Calculated properties

Formula & Symmetry & System & Theory & Result \\
\hline
ordered Ba$_{0.75}$Sr$_{0.25}$CaSn$_{0.5}$Si$_{0.5}$ & Pm, no. 6 & (1+1) SL & r2SCAN & mean interatomic distance between tin and its 9 nearest neighbouring atoms 3.477 Å; mean interatomic distance between silicon and its 9 nearest neighbouring atoms 3.418 Å \\
Y2SnGe & C2/m & 2 + 2 superlattice & r2SCAN & mean interatomic distance between tin and its 9 nearest neighbouring atoms 3.117 Å; mean interatomic distance between germanium and its 9 nearest neighbouring atoms 3.034 Å \\